Computed values

According to HSE06 on r²SCAN geometries, an O atom (bonded to 2 In and 1 Ga; 3.26 Å from the defect) at an O vacancy holding one H (charge -1; as H on metal; the missing O was bonded to 3 In; nearest metals In at 1.6 Å, In at 1.9 Å, In at 2.1 Å, Zn at 3.0 Å and Zn at 3.3 Å) in low-density amorphous InGaZnO4 (4.75 g/cm³) (remark: such values missed their lab check; a learned potential made the glass; it may ionize in a larger cell; metals trap two of the electrons, and in HSE06 such forms are almost never as stable as charge +1) has a ¹⁷O quadrupole coupling C_Q (eQV_zz/h) of 3.12 MHz.